First-principles data

With transition-state theory on r²SCAN+rVV10 (no better than guessing on published processes), we obtain for the initial uptake of MoO2Cl2 after the inhibitor (dimethylamino)trimethylsilane (100 Pa; a layer with a one-molecule gap in each cell wherever it stays) on TiN(111), with a full layer of NH in the places of the next N versus amorphous HfO2 with 6.7 OH per nm² (gas-phase precursor at a pressure of 10 Pa) (remark: this method missed its lab check on sticking probabilities; first steps on ideal surfaces, not a film's selectivity; one patch of a glass that a learned potential made; the limits are for a further step that takes 1 s or no time; this approach missed its lab check on selectivity) a lower limit of log10 of the uptake rate on NH-covered TiN over that on HfO2 (250 °C) of -4.4 and a upper limit of log10 of the uptake rate on NH-covered TiN over that on HfO2 (250 °C) of -0.4.